Computed values

We ran SG4 on a (001) film of AuBi (about 12 Å thick, with Ag for the outermost Au) and found that its D(E) averaged from about 0.2 eV below to about 0.2 eV above E<sub>F</sub> is 0.451 states/eV per atom.
When a slab model of the (010) surface of TaWSi (tantalum tungsten silicide) (~9 Å thick ({100} of the parent tetragonal lattice), outermost Ta replaced by Mo) is calculated with GGA-PBEsol, the average distance from each atom to its closest neighbor is 2.510 Å, the height difference Δz between the highest and lowest atoms is 7.390 Å and the shortest interatomic distance between a substituted site and the remainder of the film is 2.446 Å.